Calculated properties

tetragonal MnIrAl2 [P4/mmm] was studied in r2SCAN, where its shear modulus equals 102 GPa and its elastic modulus equals 247 GPa.

trigonal SrIn2Ge6As2 [P-3m1] was studied in r2SCAN, where its shear modulus equals 43 GPa and its elastic modulus equals 104 GPa.

trigonal Ca2MgZnAs2Cl2 [P3m1] was studied in r2SCAN, where its shear modulus equals 13 GPa and its elastic modulus equals 33 GPa.

Within r2SCAN, orthorhombic Cd2Au2S3 [F222] is found to have a shear modulus of 11 GPa and an elastic modulus of 30 GPa.

Within r2SCAN+U, LaLuV2O6 [P21] is found to have a shear modulus of 61 GPa and an elastic modulus of 166 GPa.

Within r2SCAN, SrNdCrRuO6 [P21] is found to have a shear modulus of 77 GPa and an elastic modulus of 202 GPa.

Within r2SCAN+U, FeIn2Ga2O6N [P63mc] is found to have a shear modulus of 75 GPa and an elastic modulus of 200 GPa.

monoclinic magnesium metagermanate [C2/m] was studied in r2SCAN, where its shear modulus equals 95 GPa and its elastic modulus equals 237 GPa.

Within r2SCAN+U+rVV10, delafossite cuprous chromite is found to have a shear modulus of 56 GPa and an elastic modulus of 153 GPa.

Within r2SCAN, Tm3ScS6 [F222] is found to have a shear modulus of 38 GPa and an elastic modulus of 93 GPa.

tetragonal KSr5Ti4V2N12 [P4mm] was studied in r2SCAN, where its shear modulus equals 55 GPa and its elastic modulus equals 143 GPa.

Within r2SCAN+U, cubic GaV3O6 [Ia-3] is found to have a shear modulus of 88 GPa and an elastic modulus of 233 GPa.